| Crystal | Space group | Functional | Result |
|---|---|---|---|
| C8H10Cu2F4N4O2 | P21/c | r2SCAN+rVV10 | modulus of rigidity 10.6 GPa; elastic modulus 28.5 GPa; ν 0.34; crystal density 2.43 g/cc; K 30.3 GPa; universal elastic anisotropy index 1.2 |
| manganese scandium indium sulfide MnScInS3 | Pnma | r²SCAN | Néel temperature T_N 99 K; magnetic transition temperature (MFA) 290 K; T_CW -361 K; magnon bandwidth W 33 meV |
| La10Si8N3 | P-62m | r²SCAN | position of the reflectivity dip 510 nm; minimum reflectance of the dip 39 % |
| yttrium magnesium indium chloride YMgInCl6 | P-31c | r2SCAN+rVV10 | distance to the convex hull 34 meV/atom; cohesive energy of the solid 4.00 eV/atom; crystal density 2.81 g/cc |
| silver tin antimonide Ag2SnSb | C2/m | r²SCAN | real part of the relative permittivity at 633 nm -13; ε_2 at 633 nm 24 |
| Rb2NaTlF6 | Fm-3m | r²SCAN | rate of change of the band gap with pressure 53.6 meV/GPa; calculated hydrostatic deformation potential of the gap (dE_g/dlnV) -2.27 eV; calculated derivative of the smallest direct gap with respect to ln V -2.27 eV; K 42.4 GPa |
| intermetallic Hf2PdAu6 | C2/m | r²SCAN | average interband ε₂ between 800 and 2500 nm 33 |
| intermetallic Pd13Ga2 | P-1 | r²SCAN | Bader volume averaged over Pd sites 15.3 Å3; Bader volume averaged over Ga sites 11.3 Å3 |
| Zr3SnCN | P-3m1 | r²SCAN | per-atom electron population of the occupied C(2p) states 3.3; centre of gravity of the occupied C 2p states with respect to the Fermi energy -3.30 eV; per-atom electron population of the occupied N(2p) states 4.1; centre of gravity of the occupied N 2p states with respect to the Fermi energy -5.19 eV |
| intermetallic HfZr2Au6 | C2/m | r²SCAN | absorption cross section per unit volume of a small sphere in water from 400 to 700 nm 14 μm²/μm³; absorption cross section per unit volume of a small sphere in water from 700 to 1350 nm 5.5 μm²/μm³ |
| intermetallic Ba3Sr4Au2 | C2/m | r²SCAN | density of states at the Fermi level 0.74 per eV per atom |
| tantalum cobalt boride TaCo4B2 | Cmmm | r2SCAN+SOC | spin magnetization μ₀M 0.93 T |
| lutetium yttrium oxide LuY15O24 | C2 | r²SCAN | bulk modulus 150 GPa |
| C9H24Ga2N2 | P2/c | r2SCAN+rVV10 | distance to the convex hull 160 meV/atom; cohesive energy of the solid 3.94 eV/atom; crystal density 1.60 g/cc |
| ReC2O2I2 | R-3 | r2SCAN+rVV10 | density of states effective mass for electrons 3.9 m0; 300 K effective density of conduction-band states N_C 1.9e+20 cm^-3; splitting between the lowest CB and the next like-spin CB 0.05 eV; effective hole mass 4.9 m0; hole density-of-states effective mass 4.3 m0; N_V (300 K) 2.2e+20 cm^-3 |
| yttrium platinum boride Y2PtB10 | Pbam | r²SCAN | average interband ε₂ between 800 and 2500 nm 18 |